DFT results

HSE run on tetragonal PdTlPS4 [P42/mcm] finished: theoretical band gap = 2.37 eV
r²SCAN+rVV10 run on tetragonal Sn2PdOsTa2 [P-4m2] finished: theoretical band gap = 0.45 eV
HSE run on cubic CdCsSb [P213] finished: theoretical band gap = 1.12 eV
r²SCAN+rVV10 run on triclinic PtPbF8 [P-1] finished: theoretical band gap = 1.89 eV
DD-r²SCANH with spin-orbit coupling run on CsGaTe2 [C2/c] finished: theoretical band gap = 2.48 eV
G0W0 with spin-orbit coupling run on rhombohedral Mg2P2Se6 [R-3] finished: theoretical band gap = 3.60 eV
HSE run on monoclinic NaLuSe2O8 [C2/m] finished: theoretical band gap = 5.81 eV
HSE run on monoclinic Nb2ZrO6F2 [Cm] finished: theoretical band gap = 3.33 eV